Simulation summary

rev-vdW-DF2//r²SCAN+rVV10 predicts that the reaction OH* + Hhfac → hfac* + H2O (Hhfac = hexafluoroacetylacetone (enol)) on amorphous HfO2 with 6.7 OH per nm² (1.19 nm² cell) (remark: r2SCAN+rVV10 missed its lab check on barriers; one patch of a glass that a learned potential made) has a transition-state energy (relative to the separated reactants) of -1.15 eV and a largest barrier from a minimum on the path itself of 0.11 eV.

r²SCAN+rVV10 predicts that the reaction Si-O + H2O → Si-OH + H-O of one molecule with one Si-O bond in densified non-crystalline SiO2 (at one 1.62 Å bond picked as typical, with the attacked Si bonded to 4 O, and the leaving O to 2 Si at an angle of 137° to the bond) (remark: barely checked against measurements; the glass is a bond-switching model; probably about 0.2 eV too low, to judge by coupled cluster on molecules; the attacked bond doesn't fully break) has a transition-state energy (relative to the free gas and the empty glass) of 1.54 eV.

rev-vdW-DF2//r²SCAN+rVV10 predicts that the reaction [CHO2]* + Ru(tmm)(CO)3 → [CHO2]Ru(tmm)(CO)2* + CO (Ru(tmm)(CO)3 = tricarbonyl(trimethylenemethane)ruthenium) at a full inhibitor layer of HCOOH (bound by HCOOH + NH2* → CHO2* + NH3; 4.3 per nm²) on non-crystalline Si3N4 with 4.3 surface NH2 and 4.3 surface NH per square nanometer (1.16 nm² cell) (remark: not checked against measurements; an unconfirmed saddle; its edge-sharing tetrahedra may be unusually reactive; one patch of a glass that a learned potential made; the slab has a lower form) has a transition-state energy (relative to the separated reactants) of 1.30 eV and an activation barrier (from the adsorbed state) of 1.84 eV.

r²SCAN+rVV10 gives the reaction Si-H + H2O → Si-OH + H2 of one molecule with one Si-H bond in hydrogenated amorphous silicon carbide (a-SiC:H, 42 at.% H, Si40C44H60 cell) (at one 1.49 Å bond picked for a low transition state, with the attacked Si bonded to H at 1.49, C at 1.85, C at 1.93 and C at 1.97 Å, and the leaving H to 1 Si) (remark: barely checked against measurements; the glass is a bond-switching model; probably about 0.2 eV too low, to judge by coupled cluster on molecules) a transition-state energy (relative to the free gas and the empty glass) of 1.15 eV and an activation barrier (from the molecule's lowest state beside the bond) of 1.44 eV.

r²SCAN+rVV10 gives the reaction O-H* + HfCl4 → O-HfCl3* + HCl at a full inhibitor layer of aniline (bound by aniline + OH* → C6H6N* + H2O; 2.7 per nm²), less one molecule per cell, on amorphous TiO2 with 4.1 OH per nm² (1.46 nm² cell) (remark: not checked against measurements; one patch of a glass that a learned potential made) a transition-state energy (relative to the separated reactants) of -1.50 eV, an activation barrier (from the adsorbed state) of 0.88 eV, a shift of the transition-state energy by the inhibitor (inhibited less uninhibited surface, each at its best site) of -0.03 eV, a reaction energy (from the separated reactants to the adsorbed products) of -1.50 eV and a reaction energy (from the separated reactants to the separated products) of -1.15 eV.

optB88-vdW//r²SCAN+rVV10 gives the reaction MoO2Cl2 → MoO2Cl2* (between the inhibitors) at a full inhibitor layer of 1-hexyne (bound by BuCCH → C6H9* + ½ H2; 5.9 per nm²), less one molecule per cell, on pristine Mo(110) (1.54 nm² cell) (remark: not checked against measurements; the top may be a constrained point on the way into the layer) a transition-state energy (relative to the separated reactants) of -0.24 eV and an activation barrier (from the adsorbed state) of 0.49 eV.

r²SCAN+rVV10 predicts that the reaction Hf(NMe2)4 → C8H23HfN4* + H* (by C-H scission; Hf(NMe2)4 = tetrakis(dimethylamido)hafnium) at a full inhibitor layer of methanesulfonic acid (bound by MeSO3H → CH3SO3* + ½ H2; 6.1 per nm²), less one molecule per cell, on pristine W(110) (1.48 nm² cell) (remark: not checked against measurements; a lower path may exist; an unconfirmed saddle; the inhibitors move aside, over an unknown barrier) has a transition-state energy (relative to the separated reactants) of 0.87 eV and a shift of the transition-state energy by the inhibitor (inhibited less uninhibited surface, each at its best site) of 4.49 eV.

optB88-vdW//r²SCAN+rVV10 gives the reaction Ru(EtCp)(NC4H4) → C11H12NRu* + H* (by C-H scission; Ru(EtCp)(NC4H4) = (ethylcyclopentadienyl)(pyrrolyl)ruthenium) on pristine Cu(111) (0.88 nm² cell) (remark: r2SCAN+rVV10 missed its lab check on barriers; crowded by its periodic images) a transition-state energy (relative to the separated reactants) of 0.45 eV.

rev-vdW-DF2//r²SCAN+rVV10 gives the reaction O-H* + Ru(EtCp)2 → O-Ru(EtCp)* + EtCpH (Ru(EtCp)2 = bis(ethylcyclopentadienyl)ruthenium) at a full inhibitor layer of acetylacetone (enol) (bound by Hacac + OH* → C5H7O2* + H2O; 3.6 per nm²) on OH-terminated amorphous Al2O3 (7.2 OH nm⁻²) (1.11 nm² cell) (remark: not checked against measurements; from a constrained structure, not a true saddle; one patch of a glass that a learned potential made; the slab has a lower form) a transition-state energy (relative to the separated reactants) of 4.03 eV and a shift of the transition-state energy by the inhibitor (inhibited less uninhibited surface, each at its best site) of 3.10 eV.

rev-vdW-DF2//r²SCAN+rVV10 gives the reaction [C6H6N]* + TiCl4 → Cl* + [C6H6N]TiCl3 at a full inhibitor layer of aniline (bound by aniline → C6H6N* + ½ H2; 4.5 per nm²) on TiN (100), bare (1.78 nm² cell) (remark: not checked against measurements; from a constrained structure, not a true saddle; the true top may be higher) a transition-state energy (relative to the separated reactants) of 2.33 eV.

r²SCAN on r²SCAN+rVV10 geometries gives the reaction B-N + H2 → B-H + H-N of one molecule with one B-N bond in non-crystalline sp² BN (at one 1.45 Å bond picked as typical, with the attacked B bonded to 3 N, and the leaving N to 3 B at angles of 116° and 130° to the bond) (remark: barely checked against measurements; the glass is a bond-switching model; probably about 0.2 eV too low, to judge by coupled cluster on molecules; the attacked bond doesn't fully break) a transition-state energy (relative to the free gas and the empty glass) of 2.05 eV and an activation barrier (from the molecule's lowest state beside the bond) of 0.66 eV.

r²SCAN+rVV10 gives the reaction HfCl4 → HfCl3* + Cl* at a full inhibitor layer of butanethiol (bound by BuSH → C4H9S* + H*; 2.5 per nm²), less one molecule per cell, on TiC (100), bare (1.21 nm² cell) (remark: not checked against measurements) a transition-state energy (relative to the separated reactants) of -1.70 eV, an activation barrier (from the adsorbed state) of 1.25 eV, a shift of the transition-state energy by the inhibitor (inhibited less uninhibited surface, each at its best site) of -0.61 eV and a reaction energy (from the separated reactants to the adsorbed products) of -1.77 eV.

rev-vdW-DF2//r²SCAN+rVV10 predicts that the reaction Hf(NMe2)4 → C8H23HfN4* + H* (by C-H scission; Hf(NMe2)4 = tetrakis(dimethylamido)hafnium) at a full inhibitor layer of acetylacetone (enol) (bound by Hacac → C5H7O2* + H*; 2.6 per nm²) on clean (001) surface of C54-TiSi2 (1.57 nm² cell) (remark: not checked against measurements; the slab has a lower form) has a transition-state energy (relative to the separated reactants) of 1.20 eV, an activation barrier (from the adsorbed state) of 1.70 eV and a shift of the transition-state energy by the inhibitor (inhibited less uninhibited surface, each at its best site) of 3.45 eV.

rev-vdW-DF2//r²SCAN+rVV10 gives the reaction N-H* + MoOCl4 → N-MoOCl3* + HCl on AlN(0001) with 3/4 ML NH2 and 1/4 ML NH3 on the top-layer Al atoms (1.00 nm² cell) (remark: r2SCAN+rVV10 missed its lab check on barriers; other bonds change too; the polar slab has an unscreened field) a transition-state energy (relative to the separated reactants) of 0.03 eV.

optB88-vdW//r²SCAN+rVV10 gives the reaction [C6H15O3Si]* + Hf(OtBu)4 → OtBu* + [C6H15O3Si]Hf(OtBu)3* (Hf(OtBu)4 = tetrakis(tert-butoxo)hafnium) at a full inhibitor layer of trimethoxy(propyl)silane (bound by Si(nPr)(OMe)3 → SiC6H15O3* + ½ H2; 1.9 per nm²) on pristine Ru(0001) (1.57 nm² cell) (remark: not checked against measurements; a structure isn't fully relaxed; from a constrained structure, not a true saddle) a transition-state energy (relative to the separated reactants) of 1.71 eV and an activation barrier (from the adsorbed state) of 3.04 eV.

rev-vdW-DF2//r²SCAN+rVV10 gives the reaction O-[C3H9Si]* + Ru(EtCp)2 → O-Ru(EtCp)* + [C3H9Si]EtCp (Ru(EtCp)2 = bis(ethylcyclopentadienyl)ruthenium) at a full inhibitor layer of (dimethylamino)trimethylsilane (bound by SiMe3(NMe2) + H* → SiC3H9* + C2H7N; 3.0 per nm²), less one molecule per cell, on hydroxylated monoclinic ZrO2(-111) with 4.5 bridging OH nm⁻² (1.33 nm² cell) (remark: not checked against measurements; from a constrained structure, not a true saddle) a transition-state energy (relative to the separated reactants) of 4.14 eV and an activation barrier (from the adsorbed state) of 4.94 eV.

rev-vdW-DF2//r²SCAN+rVV10 gives the reaction MoCl5 → MoCl4* + Cl* at a full inhibitor layer of acetic acid (bound by AcOH → C2H3O2* + ½ H2; 7.2 per nm²), less one molecule per cell, on bare Pt(111) (1.67 nm² cell) (remark: not checked against measurements; the inhibitors move aside, over an unknown barrier) a transition-state energy (relative to the separated reactants) of 0.46 eV, a shift of the transition-state energy by the inhibitor (inhibited less uninhibited surface, each at its best site) of 2.82 eV and a reaction energy (from the separated reactants to the adsorbed products) of 0.43 eV.

rev-vdW-DF2 on r²SCAN+rVV10 geometries predicts that the reaction Si-O + H2O → Si-OH + H-O of one molecule with one Si-O bond in Y2Si2O7 in the amorphous state (mean over 2 typical bonds) (remark: barely checked against measurements; a learned potential made the glass; probably about 0.2 eV too low, to judge by coupled cluster on molecules; the search is unsure in glasses with a metal; many such bonds gave no path; the molecule may have easier ways to react; at some sites a higher saddle may lie on the way) has a transition-state energy (relative to the free gas and the empty glass) of 1.43 eV.

r²SCAN+rVV10 gives the reaction Ru(EtCp)2 → Ru(EtCp)* + EtCp* (Ru(EtCp)2 = bis(ethylcyclopentadienyl)ruthenium) on pristine Co(0001) (0.84 nm² cell) (remark: this method missed its lab check on barriers; a higher saddle may lie on the way; crowded by its periodic images) a transition-state energy (relative to the separated reactants) of -0.61 eV.

rev-vdW-DF2 on r²SCAN+rVV10 geometries gives the reaction Si-O + H2O → Si-OH + H-O of one molecule with one Si-O bond in porous organosilicate glass (SiCOH) with two methyl groups to three Si (modelled as Si27C18O45H54) (at one 1.61 Å bond picked for a low transition state, with the attacked Si bonded to 4 O, and the leaving O to 2 Si at an angle of 133° to the bond) (remark: barely checked against measurements; the glass is a bond-switching model; probably about 0.2 eV too low, to judge by coupled cluster on molecules) a transition-state energy (relative to the free gas and the empty glass) of 0.94 eV and an activation barrier (from the molecule's lowest state beside the bond) of 1.32 eV.

rev-vdW-DF2 on r²SCAN+rVV10 geometries predicts that the reaction P-O + NH3 → P-NH2 + H-O of one molecule with one P-O bond in P-doped silica glass (PSG, atomic P/Si = 1/8, Si32P4O74 supercell) (mean over 3 typical bonds) (remark: barely checked against measurements; the glass is a bond-switching model; probably about 0.2 eV too low, to judge by coupled cluster on molecules; at some sites a higher saddle may lie on the way; at some sites the H passes by way of another atom) has a transition-state energy (relative to the free gas and the empty glass) of 1.41 eV.

HSE06-D3(BJ)//r²SCAN+rVV10 gives the reaction Ru(PhEt)(Et-chd) → Ru(PhEt)* + Et-chd (Ru(PhEt)(Et-chd) = (1-ethyl-1,4-cyclohexadiene)(ethylbenzene)ruthenium) on amorphous WO3 with 4.1 OH per nm² (a model of tungsten's native oxide) (1.46 nm² cell) (remark: r2SCAN+rVV10 missed its lab check on barriers; a lower path may exist; from a constrained structure, not a true saddle; its electronic state is in doubt; may be too low, as electrons probably enter the slab's coarsely sampled conduction band; one patch of a glass that a learned potential made) a transition-state energy (relative to the separated reactants) of 0.09 eV.

r²SCAN on r²SCAN+rVV10 geometries gives the reaction Ga-O + H2O → Ga-OH + H-O of one molecule with one Ga-O bond in Ga2O3 in the amorphous state (at one 1.84 Å bond picked as typical, with the attacked Ga bonded to 5 O, and the leaving O to 3 Ga at angles of 99° and 129° to the bond) (remark: barely checked against measurements; a learned potential made the glass; other bonds change too; probably about 0.2 eV too low, to judge by coupled cluster on molecules; the search is unsure in glasses with a metal; the attacked bond doesn't fully break) a transition-state energy (relative to the free gas and the empty glass) of 1.27 eV.

RPBE//r²SCAN+rVV10 predicts that the reaction BuPO3H2 → O2P(OH)Bu* + H* (by O-H scission; BuPO3H2 = butylphosphonic acid) on disordered RuO2 layer on Ru(0001), with 3.8 OH per nm² (a model of ruthenium's native oxide) (1.57 nm² cell) (remark: r2SCAN+rVV10 missed its lab check on barriers; a lower path may exist; a structure isn't fully relaxed; its electronic state is in doubt; one patch of a glass that a learned potential made) has a transition-state energy (relative to the separated reactants) of 0.41 eV.

optB88-vdW//r²SCAN+rVV10 predicts that the reaction MoCl5 → MoCl5* (between the inhibitors) at a full inhibitor layer of acetic acid (bound by AcOH + OH* → C2H3O2* + H2O; 5.7 per nm²), less one molecule per cell, on native oxide of Co metal (wurtzite CoO(0001) model, 5.7 bridging OH groups per nm²) (1.40 nm² cell) (remark: not checked against measurements; its electronic state is in doubt; the top may be a constrained point on the way into the layer; this method nearly closes the oxide's gap) has a transition-state energy (relative to the separated reactants) of -1.08 eV and an activation barrier (from the adsorbed state) of 0.43 eV.

r²SCAN+rVV10 gives the reaction B-C + NH3 → B-NH2 + H-C of one molecule with one B-C bond in amorphous SiBCN with 8% H (modelled as Si28B24N54C8H10) (at one 1.72 Å bond picked for a low transition state, with the attacked B bonded to 1 N and 2 C, and the leaving C to 4 B at angles of 87°, 109° and 119° to the bond) (remark: barely checked against measurements; the glass is a bond-switching model; this glass's gap and easiest reactions may be those of defects; probably about 0.2 eV too low, to judge by coupled cluster on molecules) a transition-state energy (relative to the free gas and the empty glass) of -0.25 eV and an activation barrier (from the molecule's lowest state beside the bond) of 1.07 eV.

rev-vdW-DF2//r²SCAN+rVV10 predicts that the reaction SiH2(g) + Cl* → SiH2Cl* (insertion in a surface bond) at a surface Si atom that is rebonded to a step on Cl-terminated Si(001)-(2×1) stepped surface whose SB step edges are rebonded (4.73 nm² cell) (remark: not checked against measurements; a higher saddle may lie on the way; a structure isn't fully relaxed) has a transition-state energy (relative to the separated reactants) of -0.61 eV.

PBE0-D3(BJ) on r²SCAN+rVV10 geometries gives the reaction Si-F + H2 → Si-H + HF of one molecule with one Si-F bond in FSG (SiOF) with 7 at.% F (modeled as Si36F8O68) (at one 1.59 Å bond picked for a low transition state, with the attacked Si bonded to F at 1.59, O at 1.61, O at 1.61 and O at 1.61 Å, and the leaving F to 1 Si) (remark: barely checked against measurements; the glass is a bond-switching model; probably about 0.2 eV too low, to judge by coupled cluster on molecules) a transition-state energy (relative to the free gas and the empty glass) of 2.51 eV and an activation barrier (from the molecule's lowest state beside the bond) of 2.63 eV.